MgSbSe2Br, (110) thin film, ≈11-Å-thick layer, indices in the ordered crystal's lattice basis
functional: PBEsol
calculated lowest direct band-gap energy E_dir: 1.714 eV

monoclinic PbCO2Cl [No. 12], (110) surface plane, 16.6 Å thick layer
functional: PBEsol
calculated lowest direct band-gap energy E_dir: 2.980 eV

orthorhombic Cu2SiSeTe2 [No. 36], (010) surface plane, 10.5 Å thick layer
functional: HSEsol
calculated lowest direct band-gap energy E_dir: 0.502 eV

rhombohedral ordered Mg0.2Cd0.4Zn0.4Se [No. 160], (11-20) surface plane, 6.2 Å thick layer
functional: BLYP
calculated lowest direct band-gap energy E_dir: 1.967 eV

monoclinic Sn2Zr3Se8 [No. 12], (110) surface plane, 20.0 Å thick layer
functional: HISS
calculated lowest direct band-gap energy E_dir: 1.548 eV

orthorhombic SrAs [No. 71], (100) surface plane, 6.9 Å thick layer
functional: HISS
calculated lowest direct band-gap energy E_dir: 0.708 eV

CsPb2F5 [I4/mmm], (100) surface, 7.1 Å film
functional: PBEsol
remark: doubtful: the cell's symmetry or starting geometry may have kept it from a lower structure
calculated lowest direct band-gap energy E_dir: 2.552 eV

ScOBr [Pmmn]
functional: r2SCAN+D3(BJ)-ATM
calculated lowest direct band-gap energy E_dir: 3.847 eV

Ra2PbTeO6 [Fm-3m], (110) surface, 6.2 Å film
functional: HSE06
calculated lowest direct band-gap energy E_dir: 3.917 eV

rhombohedral Li3CuCl4 [No. 160], (11-20) surface plane, 3.8 Å thick layer
functional: HSE06
calculated lowest direct band-gap energy E_dir: 5.027 eV

double perovskite Ca2MgWO6, (010) surface plane, 11.1 Å thick layer
functional: HSE06
calculated lowest direct band-gap energy E_dir: 3.777 eV

TlSe-type TlInTe2 [No. 140], (101) surface plane, 8.1 Å thick layer
functional: HSE06
calculated lowest direct band-gap energy E_dir: 1.670 eV

cubic HfFe2Ge [No. 225]
functional: HSE06
calculated lowest direct band-gap energy E_dir: 1.746 eV

wolframite-type InVO4, (001) surface plane, 9.8 Å thick layer
functional: PBEsol
calculated lowest direct band-gap energy E_dir: 1.933 eV

hexagonal SbSeCl [No. 186], freestanding sheet, 1 ML
functional: LDA (VWN)
calculated lowest direct band-gap energy E_dir: 1.637 eV

monoclinic RbBS3 [No. 14], (001) surface plane, 8.4 Å thick layer
functional: PBEsol
calculated lowest direct band-gap energy E_dir: 2.243 eV

monoclinic Zr2Sn3Se10 [No. 12]
functional: HSE06+D3
calculated lowest direct band-gap energy E_dir: 1.512 eV

tetragonal Cs2SnCl2At2 [No. 139], (100) surface plane, 8.3 Å thick layer
functional: TM
calculated lowest direct band-gap energy E_dir: 1.875 eV

orthorhombic RbAu2PSe4 [No. 23], (010) surface plane, 8.0 Å thick layer
functional: GAM
calculated lowest direct band-gap energy E_dir: 1.995 eV

orthorhombic CaZnO2 [No. 62]
functional: HSE06
calculated lowest direct band-gap energy E_dir: 3.800 eV

orthorhombic ordered CdS0.2Se0.8 [No. 71], (100) surface plane, 3.9 Å thick layer
functional: r²SCAN
calculated lowest direct band-gap energy E_dir: 1.986 eV

tetragonal Tl4InBr5 [No. 87], (110) surface plane, 14.6 Å thick layer
functional: HSE06
calculated lowest direct band-gap energy E_dir: 2.855 eV

monoclinic ordered In0.8Ga0.2As0.6Sb0.4 [No. 8], (010) surface plane, 4.4 Å thick layer
functional: HSE06
calculated lowest direct band-gap energy E_dir: 2.120 eV

orthorhombic ordered In0.2Al0.8P0.4As0.6 [No. 44], (100) surface plane, 6.0 Å thick layer
functional: MS2
calculated lowest direct band-gap energy E_dir: 0.722 eV